When bis(acetylacetonato)dicarbonylruthenium adsorbed on a full inhibitor layer of bis(dimethylamino)dimethylsilane (bound by SiMe2(NMe2)2 + H* → SiC4H12N* + C2H7N; 2.1 per nm²), less one molecule per cell, on amorphous SiO2 surface with an OH density of 4.1 nm⁻² (1.45 nm² surface unit cell) is calculated with optB88-vdW//r2SCAN+rVV10 (remark: not checked against measurements; one patch of a glass that a learned potential made; the reference layer relaxed to a lower form; the slab has a lower form), the molecular adsorption energy (negative if bound) is -1.54 eV.